Computed values

Ba4Ga6O12S in I-43m was studied in SevenNet-l3i5+D3(BJ) (machine-learned potential), where its wavenumber of the lowest-lying optical phonon at the Brillouin zone centre (negative if imaginary) equals 43.26 1/cm.